First-principles data

Crystal, Space group, Method, Remark, Energy of mixing from CaLaPdCu and CaLaPdAg in the Amm2 structure [meV/atom]
AgCa2CuLa2Pd2, Cm, MS0, doubtful: it includes the strain energy of another functional's geometry, 2.287